First-principles data

[PET-OMat-S (machine-learned potential)] GaAlP2 (P-4m2): atomic volume = 20.9 Å³ per atom